compound	symmetry	system	functional	remark	result
cubic TiN	Fm-3m	carbon hopping between interstitial positions, host N pushed off its site and replaced by C in the relaxed initial state	r²SCAN	not checked against measurements; a lower path may have been missed	migration barrier for 3D diffusion without ZPE correction 1.95 eV; ZPE-corrected migration barrier for 3D diffusion 1.93 eV
Ta2N	P-31m	P migration by the interstitial mechanism, at rest P takes a site of N and pushes that atom out	PBEsol on rescaled r2SCAN geometries	not checked against measurements; the lowest interstitial has a host atom off its site, which may take a high barrier to reach; in the undisturbed crystal it would dissolve less, bind to vacancies more strongly and perhaps move faster; reaching this path from the most stable site may cost more	migration barrier for 3D diffusion without ZPE correction 3.29 eV; ZPE-corrected 3D migration barrier (ZPE from r2SCAN) 3.28 eV